Computed values

1. bare Ru(0001) surface, surface Ru atom (bonded to 2 H and 9 Ru; level with the adsorbate-free surface's top heavy atom; one of 2 alike) beside reacted trisilylamine (split into H6NSi3 (on Ru) and 3 × H (on Ru)), θ = 0.99 nm⁻²: r2SCAN ΔSCF on r2SCAN+rVV10 geometries (remark: its lab check passed, but had no case like this; other products may be lower) Ru 3d5/2 BE (vs. EF, one-point calibration to experiment) 279.72 eV, EB(Ru 3d5/2) − EB(substrate Ru 3d5/2) -0.28 eV, Ru 3d5/2 BE shift from the substrate line (initial-state part only) -0.20 eV, ΔBE_final(Ru 3d5/2) vs. substrate peak -0.08 eV
2. gas-phase reaction NbCp(CO)4 → NbCp(CO)3 + CO: ωB97M(2)//PBE0-D3(BJ) (remark: not checked against measurements; a ground state's spin is unsure) ΔrH(298 K) 195.0 kJ/mol
3. amorphous In-Ga-Zn oxide (In:Ga:Zn = 5:1:3), Zn atom (bonded to 4 O; 2.94 Å from the defect) at interstitial H (charge -1; as H on metal; nearest metals Zn at 1.6 Å, Zn at 1.7 Å, Zn at 2.9 Å, In at 2.9 Å and Ga at 3.0 Å): DFT-r2SCAN (remark: such values missed their lab check; a learned potential made the glass; usually not the lowest form at this charge) ⁶⁷Zn quadrupolar coupling constant C_Q -21.9 MHz, asymmetry parameter η of the electric field gradient tensor 0.09
4. surface step Al(CH3)3Cl* + NiCl* → Al(CH3)2Cl* + Ni(CH3)Cl* on the Al/Ni-terminated (110) face of NiAl: harmonic transition-state theory on optB88-vdW//rev-vdW-DF2 (remark: the same calculation in rev-vdW-DF2 missed its lab check on barriers; the path may rise further; only an estimate, as no saddle converged) log10 k_fwd (s⁻¹ per site, unit coverages) at 200 °C 9.4, log10 k_fwd (s⁻¹ per site, unit coverages) at 300 °C 10.1, log10 k_fwd (s⁻¹ per site, unit coverages) at 400 °C 10.5, log10(k_rev/s⁻¹) at 300 °C, per site at unit coverages 2.9